| formula | space group | case | theory | remark | result |
|---|---|---|---|---|---|
| monoclinic TiSn₃S₄Te₂Se₂ | C2/m | - | DFT-PBEsol | - | atomic volume 25.4 Å³ per atom |
| orthorhombic Co₂P | - | - | DFT-PBE | doubtful | density of states within about 0.4 eV of the Fermi energy 0.926 states/eV per atom |
| orthorhombic K₂S₃(100) surface | Cmc2₁ | 3.6 Å thick | DFT-PBEsol | - | surface energy 0.30 J/m² |
| CsCl-type LaZn | - | Zr_La, site fraction 1/16 | DFT-PBE | - | density of states within about 0.4 eV of the Fermi energy 0.980 states/eV per atom |
| triclinic Al₅InAs₂P₄ | P1 | - | hybrid DFT (HSE06) | doubtful: it includes the strain energy of another functional's geometry | Al₅InP₆–Al₅InAs₆ mixing energy (Cm endmembers as reference) 3.735 meV per atom |
| CaCo2As2 | I4/mmm | (101) surface, 3.7 Å film | DFT (LDA) | - | density of states within about 0.2 eV of the Fermi energy 0.792 states/eV per atom; max. atomic spin moment ms 0.000 μ_B; spin polarization near the Fermi level -10.12 % |
| cubic Mg₂AgZn | Fm3̄m | - | DFT-PBE | - | density of states within about 0.2 eV of the Fermi energy 0.285 states/eV per atom; average vF 12.43 10⁵ m/s |
| orthorhombic ordered PtGe₀.₅Si₀.₅ | Pmma | - | vdW-DF | - | calculated electronic band gap 0.00 eV |